Simulation summary

DFT-r2SCAN predicts that MgIn2ZnF6 (Fm-3m) has a CBM effective mass of 0.43 m0.